DFT results

Within HSE, the Fr-Cd-Bi compound Fr₄CdBi₂ (R3̄m) is found to have a computed band gap of 0.57 eV.
CoMnGaO₄ (cobalt manganese gallium oxide) (P4₁22) was studied in HSE, where its computed band gap equals 1.91 eV.